Calculations on TaV5 (P-3m1) with DFT (LDA) yield a density of electronic states g(E) within roughly 0.2 eV on either side of the Fermi level of 1.661 states/eV per atom.
Calculations on Ti5ZrC4 (P3m1) with vdW-DF-C09 yield a density of electronic states g(E) within roughly 0.2 eV on either side of the Fermi level of 0.318 states/eV per atom.
Calculations on Cs2KTiF6 (Fm-3m) with MS-PBEl (remark: doubtful: the cells may be in different spin or electronic states, so their differences needn't come from the stated change) yield a density of electronic states g(E) within roughly 0.2 eV on either side of the Fermi level of 0.828 states/eV per atom.
Calculations on Fe2NbTiTa4 (P4/mmm) with DFT-r2SCAN yield a density of electronic states g(E) within roughly 0.2 eV on either side of the Fermi level of 0.755 states/eV per atom, a spin polarization near the Fermi level of 6.19 %, a maximum local spin moment of 1.576 μB and an orbital magnetic moment of the most magnetic element of 0.039 μB.